DFT-r2SCAN gives CaSiTeO6 (#149) a gravimetric heat capacity at constant volume (298 K) of 0.519 kJ/(kg K). DFT-r2SCAN predicts that HoScS3 (Pnma) has a gravimetric heat capacity at constant volume (298 K) of 0.371 kJ/(kg K). r²SCAN+rVV10 gives BiSbTe3 (#11) a gravimetric heat capacity at constant volume (298 K) of 0.172 kJ/(kg K). r²SCAN+rVV10 predicts that SnBrCl (#62) has a gravimetric heat capacity at constant volume (298 K) of 0.311 kJ/(kg K). DFT-r2SCAN gives alpha-zinc pyrovanadate a gravimetric heat capacity at constant volume (298 K) of 0.591 kJ/(kg K). r²SCAN+U gives YMn3Al4O12 (Im-3) a gravimetric heat capacity at constant volume (298 K) of 0.625 kJ/(kg K). r²SCAN+rVV10 predicts that Rb2KH3 (#71) has a gravimetric heat capacity at constant volume (298 K) of 0.534 kJ/(kg K). r²SCAN+U+rVV10 gives MnSn2I6 (#162) a gravimetric heat capacity at constant volume (298 K) of 0.210 kJ/(kg K). DFT-r2SCAN gives half-Heusler HfIrSb a gravimetric heat capacity at constant volume (298 K) of 0.146 kJ/(kg K). DFT-r2SCAN predicts that Hf3Ni4Bi2Sb2 (#121) has a gravimetric heat capacity at constant volume (298 K) of 0.182 kJ/(kg K). r²SCAN+rVV10 gives ZnInAlTeSe3 (#1) a gravimetric heat capacity at constant volume (298 K) of 0.287 kJ/(kg K). DFT-r2SCAN gives La2CrO6 (#15) a gravimetric heat capacity at constant volume (298 K) of 0.410 kJ/(kg K). DFT-r2SCAN predicts that AlAsTe (#29) has a gravimetric heat capacity at constant volume (298 K) of 0.304 kJ/(kg K). DFT-r2SCAN gives calcium thioaluminate (CaAl2S4) (#62) a gravimetric heat capacity at constant volume (298 K) of 0.682 kJ/(kg K). DFT-r2SCAN predicts that YWN3 (#40) has a gravimetric heat capacity at constant volume (298 K) of 0.291 kJ/(kg K). DFT-r2SCAN gives alpha-AlF3 (R-3c) a gravimetric heat capacity at constant volume (298 K) of 0.877 kJ/(kg K).